DFT results

Crystal	System	Functional	Remark	Enthalpy relative to the separated reactants at 298 K [kJ/mol]
reactant complex of the gas-phase ligand exchange Ni(tmeda)Cl2 + SiH(CH3)3 → NiH(tmeda)Cl + SiCl(CH3)3	triplet; tmeda: tetramethylethylenediamine	r²SCAN-D4//ωB97X-D3(BJ)	not checked against measurements	-26.8
intermediate in the gas-phase ligand metathesis TaHI4 + AlH3 → TaH2I3 + AlH2I	total spin 0, having both the existing and the new bonds	PBE0-D3(BJ)//ωB97X-D3(BJ)	not checked against measurements	-131.3
pre-reaction complex of the gas-phase protolysis RhCl3F3 + HCl → RhCl4F2 + HF	multiplicity = 4	r²SCAN-D4//ωB97X-D3(BJ)	not checked against measurements; a ground state's spin is unsure; a species has a lower, rearranged form	-35.6
reactant complex of the gas-phase addition Mo((CH3)3CN)2Cl2 + N2H4 → Mo((CH3)3CNH)((CH3)3CN)(NH2NH)Cl2	multiplicity = 1	r²SCAN-D4//ωB97X-D3(BJ)	not checked against measurements	-76.8
the product complex of the gas-phase ligand exchange TiH(N(CH3)2)2Cl + SiH4 → TiH2(N(CH3)2)2 + SiH3Cl	singlet	r²SCAN-D4//ωB97X-D3(BJ)	not checked against measurements	79.5
gas-phase InH(CH3)2 + BH3 ligand-exchange product complex before dissociation into InH2(CH3) and BH2CH3	multiplicity = 1	PW6B95-D3(BJ)//ωB97X-D3(BJ)	not checked against measurements	-149.7
intermediate in the gas-phase protonolysis reaction MoOCl3 + N2H4 → MoO(NH2NH)Cl2 + HCl	doublet, whose only reacting bonds are the old H-N and the new Mo-N, off the path	ωB97M-V//ωB97X-D3(BJ)	not checked against measurements	-35.5
the reactant complex of the gas-phase abstraction Sc(Me-amd)Cp2 + H → Sc(CH3NC(CH2)NCH3)Cp2 + H2	doublet; Me-amd: N,N'-dimethylacetamidinate	PW6B95-D3(BJ)//ωB97X-D3(BJ)	not checked against measurements	0.1
intermediate of the gas-phase ligand exchange Al(C2H5)2(CH3) + Al(CH3)3 → Al(C2H5)(CH3)2 + Al(C2H5)(CH3)2	total spin 0, having both the existing and the new bonds	r²SCAN-D4//ωB97X-D3(BJ)	not checked against measurements	-98.2
the reactant complex of the gas-phase ligand exchange Cu(iPr-amd) + BCl3 → CuCl + BCl2N(C(CH3)(NCH(CH3)2))(CH(CH3)2)	singlet; iPr-amd: N,N'-diisopropylacetamidinate	PBE0-D3(BJ)//ωB97X-D3(BJ)	not checked against measurements	-109.7
pre-reaction complex of the gas-phase oxidative addition CoCl2 + CH3CH2I → Co(C2H5)Cl2I	multiplicity = 4	ωB97M-V//ωB97X-D3(BJ)	not checked against measurements	-62.4
intermediate in the gas-phase ligand metathesis WOF4 + TiCl4 → WOClF3 + TiCl3F	total spin 0, having both the existing and the new bonds	r²SCAN-D4//ωB97X-D3(BJ)	not checked against measurements	-25.0
reactant complex of the gas-phase reaction Mo(MeCp)(CO)(NO) + Si(OH)3(Si(OH)3) → Mo(Si(OH)3)2(MeCp)(CO)(NO)	singlet; second reactant: a molecular model of an oxygen vacancy, which is an Si-Si bond; surface modeled: silica	PW6B95-D3(BJ)//ωB97X-D3(BJ)	not checked against measurements	-134.4
reactant complex of the gas-phase oxidative addition NbCp(CO)3 + SiH2Cl2 → NbH(SiHCl2)Cp(CO)3	multiplicity = 1	PBE0-D3(BJ)//ωB97X-D3(BJ)	not checked against measurements	-63.2
intermediate in the gas-phase ligand metathesis NiCl2 + AlH(CH3)2 → NiHCl + Al(CH3)2Cl	triplet state, old and new bonds both present	PW6B95-D3(BJ)//ωB97X-D3(BJ)	not checked against measurements	-164.3
intermediate of the gas-phase ligand exchange Co(acac)2 + AlH(CH3)2 → CoH(acac) + Al(acac)(CH3)2	quartet, with both the old and the new bonds; acac: acetylacetonate	PW6B95-D3(BJ)//ωB97X-D3(BJ)	not checked against measurements	-135.2
the reactant complex of the gas-phase protolysis BBr3 + PH3 → BBr2PH2 + HBr	singlet	PBE0-D3(BJ)//ωB97X-D3(BJ)	not checked against measurements	-58.9
pre-reaction complex of the gas-phase oxidative addition RhCl(CO)2 + H2S → RhH(SH)Cl(CO)2	multiplicity = 1	r²SCAN-D4//ωB97X-D3(BJ)	not checked against measurements	-110.4
the reactant complex of the gas-phase protolysis Ta((CH3)3CN)(N(CH3)2)3 + (CH3)3CNH2 → Ta((CH3)3CNH)((CH3)3CN)(N(CH3)2)2 + HN(CH3)2	singlet	PW6B95-D3(BJ)//ωB97X-D3(BJ)	not checked against measurements	-36.7
an intermediate of the gas-phase silylation PtCl2(CO)2 + SiHCl3 → Pt(SiCl3)Cl(CO)2 + HCl	singlet, whose only reacting bonds are the old Pt-Cl and the new Pt-Si	ωB97M-V//ωB97X-D3(BJ)	not checked against measurements	27.3
product complex of the gas-phase abstraction Ru(CH3)Cp(CO)2 + O → Ru(CH2)Cp(CO)2 + OH	multiplicity = 3	r²SCAN-D4//ωB97X-D3(BJ)	not checked against measurements	-71.6
reactant complex of the gas-phase protolysis Cu(P(CH3)3)(acac) + N2H4 → Cu(P(CH3)3)(NH2NH) + Hacac	singlet; Hacac: acetylacetone (enol), acac: acetylacetonate	PBE0-D3(BJ)//ωB97X-D3(BJ)	not checked against measurements	-44.9
reactant complex of the gas-phase oxygen transfer WCp2 + N2O → WOCp2 + N2	multiplicity = 3	r²SCAN-D4//ωB97X-D3(BJ)	not checked against measurements; strong spin-orbit coupling is left out	-7.9
product complex for the gas-phase protonolysis reaction Mo(CH3O)2F4 + CH3OH → Mo(CH3O)3F3 + HF	multiplicity = 1	PW6B95-D3(BJ)//ωB97X-D3(BJ) (ωB97X-V for some structures)	not checked against measurements	-41.9